formula; symmetry; measured; functional; formation energy from the elements [eV/atom]
GeO2; P6322; GeO2 (phase not stated): formation enthalpy = -580 kJ/mol (298 K); GGA-PBEsol; -1.51